Compound & Symmetry & Functional & Result \\
\hline
Li$_{2}$TaNbO$_{6}$ & R$\bar{3}$ & SevenNet-l3i5+D3(BJ) (machine-learned potential) & elastic stiffness c44 90.79 GPa; VRH Poisson's ratio 0.257; aggregate compressional wave velocity V$_{P}$ 6.527 km s⁻¹; transverse elastic wave velocity in the polycrystal 3.734 km s⁻¹; θ$_{D}$^el 559.1 K \\
ReMo2TaS8 & P3m1 & DFT-PBE & magnetization M 0.0 μB/atom \\